Calculated properties

According to r2SCAN meta-GGA, In₂Al₂PAs₃ (No. 156) (+1.2% biaxial strain in the (10-10) plane) has a lowest optical phonon at the zone centre (negative if imaginary) of 43.78 cm⁻¹.
At the PET-OMAD-S (machine-learned potential) level, GaAl₃B₂P₆ (No. 156) shows a lowest optical phonon at the zone centre (negative if imaginary) of 60.17 cm⁻¹, a mean lattice thermal conductivity at 300 K of 22.01 W/(m K), a lattice thermal conductivity across the c axis at 300 K of 25.11 W/(m K), a lattice thermal conductivity along the c axis at 300 K of 15.80 W/(m K) and a mean lattice thermal conductivity at 300 K with a single isotope of each element of 22.32 W/(m K).
At the r2SCAN meta-GGA level, B₃As₂Sb (No. 119) (+4.5% shear strain between [001] and [110]) shows a lowest optical phonon at the zone centre (negative if imaginary) of 139.0 cm⁻¹, a mean lattice thermal conductivity at 300 K of 287.5 W/(m K), a lattice thermal conductivity across the c axis at 300 K of 344.3 W/(m K) and a mean lattice thermal conductivity at 300 K with a single isotope of each element of 355.3 W/(m K).
At the DFT (PBEsol) level, Ga₃NPAs (No. 156) shows a lowest optical phonon at the zone centre (negative if imaginary) of 58.05 cm⁻¹.